Calculated properties

At the LDA level, V4WC4N [R-3m, rhombohedral] shows a density of states within about 0.2 eV of the Fermi level of 0.492 states/eV per atom.
According to mBEEF, Lu3Ru2Al [P4/mmm] (-3.6% biaxial strain in the (001) plane) has a density of states within about 0.2 eV of the Fermi level of 0.487 states/eV per atom.
According to rSCAN, MnCu4Zn5 [P4/mmm, tetragonal] has a density of states within about 0.2 eV of the Fermi level of 0.345 states/eV per atom, a spin polarisation near the Fermi level of -13.55 % and a largest spin moment on one atom of 3.340 μB.
According to HSE06, TaW7 [P4/mmm, tetragonal] (+2% (100) biaxial strain) has a density of states within about 0.2 eV of the Fermi level of 0.251 states/eV per atom.
According to OFR2, VAu [P4/mmm] (-3% uniaxial strain along [001]) has a density of states within about 0.2 eV of the Fermi level of 1.293 states/eV per atom, a mean Fermi velocity of 3.300 10⁵ m/s, an energy relative to the unstrained cell of 3.645 meV/atom and a uniaxial stress, positive in tension of -2.044 GPa.
At the WC level, YHfFe2CGe2 [Cm, monoclinic] (P = 5 GPa) shows a density of states within about 0.2 eV of the Fermi level of 0.507 states/eV per atom.
At the SOGGA level, In4AlN4Sb [R3m, rhombohedral] (-2% (0001) biaxial strain) shows a density of states within about 0.2 eV of the Fermi level of 0.165 states/eV per atom.
At the GGA-PBEsol level, WMnPd4 [P4/mmm] (remark: not the ground state) shows a density of states within about 0.2 eV of the Fermi level of 0.562 states/eV per atom, a spin polarisation near the Fermi level of 3.03 % and a largest spin moment on one atom of 3.736 μB.
According to GGA-PBEsol, MgLaNi2P2 [P-3m1, trigonal] has a density of states within about 0.2 eV of the Fermi level of 0.480 states/eV per atom, a shear modulus (Hill average) of 62.88 GPa, a Young's modulus (Hill average) of 161.4 GPa, an elastic constant C11 of 246.2 GPa, an elastic constant C12 of 79.94 GPa and an elastic constant C13 of 91.12 GPa.
At the LDA level, VPt [P4/nmm, tetragonal] shows a density of states within about 0.2 eV of the Fermi level of 0.856 states/eV per atom and a mean Fermi velocity of 3.492 10⁵ m/s.
At the WC level, B2 IrAl [Pm-3m] (at 4 GPa) shows a density of states within about 0.2 eV of the Fermi level of 0.299 states/eV per atom and a mean Fermi velocity of 4.213 10⁵ m/s.
At the HISS level, HoNi3B2 [P6/mmm, hexagonal] (remark: not the ground state; doubtful) shows a density of states within about 0.2 eV of the Fermi level of 0.264 states/eV per atom.
According to GGA-PBEsol, Ca2Ir4ZnSi3 [P-4m2] has a density of states within about 0.2 eV of the Fermi level of 0.318 states/eV per atom, a shear modulus (Hill average) of 56.25 GPa, a Young's modulus (Hill average) of 151.3 GPa, an elastic constant C11 of 238.8 GPa, an elastic constant C12 of 112.3 GPa and an elastic constant C13 of 132.1 GPa.
According to LDA, Cu3SbSe4 [I-42m] has a density of states within about 0.2 eV of the Fermi level of 0.323 states/eV per atom.
At the SOGGA level, AlBiS [Cmc2_1, orthorhombic] (-3% biaxial (001) strain at constant perpendicular cell length) shows a density of states within about 0.2 eV of the Fermi level of 0.125 states/eV per atom and a mean in-plane stress, positive in tension of -3.656 GPa.
At the r²SCAN level, Ti3Mo2C2N3 [R3m, rhombohedral] (P = 5 GPa) shows a density of states within about 0.2 eV of the Fermi level of 0.473 states/eV per atom.